Simulation summary

PBEsol gives In3Ga2P3As2 (Imm2) (+2% biaxial strain in the (001) plane) a lowest optical phonon at the zone centre (negative if imaginary) of 49.70 cm⁻¹.
r2SCAN predicts that V$_{3}$Mo$_{5}$ (Im$\bar{3}$m) has a volume of 14.7 Å³/atom.
PET-MAD-S 1.6 (machine-learned potential) predicts that BaInGa$_{3}$ (I$\bar{4}$m2) ((001) biaxial strain, ε = +3%) has an energy relative to the unstrained cell of 10.93 meV/atom and a mean in-plane stress, positive in tension of 2.325 GPa.
BEEF-vdW gives NbVAl (Imma) a density of states within about 0.4 eV of the Fermi level of 0.925 states/eV per atom.
WC predicts that SrLaPd2P2 (P-3m1) has a density of states within about 0.2 eV of the Fermi level of 0.242 states/eV per atom.
r2SCAN gives VRh (Pm$\bar{3}$m) (using the VCo cell parameters) a net moment of 0.87 μB/atom.
MACE-MPA-0 (machine-learned potential) gives MgZrGa$_{2}$ (P4/mmm) a bulk modulus of 85 GPa.
r2SCAN predicts that AgGaGeSe$_{4}$ (I$\bar{4}$) has a mean electron mass of 0.18 m_e.
vdW-DF2 predicts that Y$_{2}$LuAlO (P4/mmm) (at a pressure of 15 GPa) has a volume of 19.0 Å³/atom.
r2SCAN gives Hf2RuRh (P4/mmm) a calculated band gap of 0.00 eV.
r2SCAN gives ordered Zn$_{2}$AsI$_{0.5}$Br$_{0.5}$ (I$\bar{4}$) ((100) biaxial strain, ε = +1.6%) a static permittivity of 17.8.
r2SCAN gives SrLaAsS (R3m) (sheared by +3.6% between the [11$\bar{2}$0] and [0001] axes) a mean distance to the nearest neighbour of 3.001 Å, a shortest distance from La to its first shell of neighbours of 2.975 Å and a longest distance from La to its first shell of neighbours of 3.110 Å.
PBEsol gives VOs (Pm$\bar{3}$m) a density of 15.00 g/cm³, a mean distance to the nearest neighbour of 2.588 Å, a lattice constant a of 2.989 Å and a mean distance from the Os site to its 8 nearest neighbours of 2.588 Å.
HSE06+D3 predicts that HfS$_{3}$ (P2$_{1}$/m) (+3% strain applied along the [010] axis) has a calculated band gap of 2.11 eV. In the lab, unstrained HfS3 (ZrSe3 type, P21/m) shows an optical gap of 1.95 eV (diffuse reflectance spectroscopy).
r2SCAN gives Cu$_{3}$TaS$_{3}$Te (R3m) (remark: without LO-TO splitting) a top optical phonon of 417 cm-1.
HSE06+D3(BJ) gives InGa$_{5}$Te$_{3}$Se$_{3}$ (Cm) (+1% strain applied along the [010] axis) a calculated band gap of 1.52 eV.
r2SCAN gives Ru$_{2}$Al$_{3}$ (I4/mmm) an energy of formation of -0.77 eV/atom.
r²SCAN+D3(BJ) gives Ta3Nb4 (I4/mmm) (+0.75% biaxial strain in the (110) plane) a volume of 17.8 Å³/atom.
PBEsol predicts that ordered SnSe$_{0.5}$S$_{1.5}$ (R$\bar{3}$m) has a volume of 24.0 Å³/atom.
SOGGA11 gives NaNbS$_{3}$ (R$\bar{3}$) a volume of 24.8 Å³/atom.
HSE06 gives Rb$_{4}$MgP$_{2}$ (R$\bar{3}$m) an elastic Debye temperature of 158.4 K.
r2SCAN gives ZnCd3SeTe3 (Pmm2) a hole mass (harmonic mean over directions) of 0.221 m_e.
r²SCAN+SOC predicts that W$_{3}$Rh$_{5}$ (Amm2) has a density of states within about 0.2 eV of the Fermi level of 0.764 states/eV per atom.
LDA gives TiGeTe$_{4}$ (P2$_{1}$2$_{1}$2) (remark: doubtful: the cell and its end members may not have kept one structure) an energy of mixing from GeTe2 and TiTe2 in the Pbcn structure of 1.096 meV/atom.
PBEsol gives HfAgZn4 (P4/mmm) a phonon-limited resistivity at 300 K of 14.8 μΩ cm.
SOGGA predicts that NiAs-type PtSn (P63/mmc) has a density of states within about 0.2 eV of the Fermi level of 0.355 states/eV per atom and a mean Fermi velocity of 10.49 10⁵ m/s.
PET-OMAD-S (machine-learned potential) gives Ag$_{3}$Cu$_{2}$ (C2/m) an elastic Debye temperature of 235.1 K.
vdW-DF gives ordered In$_{0.5}$Ga$_{0.5}$S$_{0.5}$Se$_{0.5}$ (P6$_{3}$mc) a volume of 28.9 Å³/atom.
PBEsol predicts that Hf4Nb3 (I4/mmm) (remark: without LO-TO splitting) has a top optical phonon of 173 cm-1.
PBEsol predicts that ordered NaBr$_{0.75}$I$_{0.25}$ (I$\bar{4}$2m) (remark: doubtful) has a hole mass (harmonic mean over directions) of 2.891 m_e.
MACE-MPA-0 (machine-learned potential) gives Zn$_{5}$CdS$_{4}$Te$_{2}$ (Cm) an energy of formation of -0.64 eV/atom.
PBEsol gives Cu$_{2}$In (Cmcm) (at a pressure of 8 GPa) a density of states within about 0.2 eV of the Fermi level of 0.270 states/eV per atom.